formula  symmetry  functional  ωLO,max [cm⁻¹]
rambergite (manganese sulfide)  -  r2SCAN and HSE06  350
CaSr₂O₃  Fddd  DFT-r2SCAN  507
WSrN₃  P1  DFT-r2SCAN  982
MnSb₂F₁₂  P-1  PBEsol+U  693
Sn₂Zn₂Sb₃P  C2  r2SCAN and r2SCAN+rVV10  328
silver tetrafluoroaurate  Fddd  DFT-r2SCAN  590
GaAlTe2  P-6m2  r2SCAN and r2SCAN+rVV10  285
Fe₂O₅Te  P2₁/c  r2SCAN+U and HSE06  789
PdCa₂F₆  Cmce  DFT-r2SCAN  576
V₂ScK₃O₈  P-3m1  DFT-r2SCAN  1011
VHfSr₂O₆  C2/m  r2SCAN+U and HSE06  801
Au2In2Se3S  C2  r2SCAN and r2SCAN+rVV10  343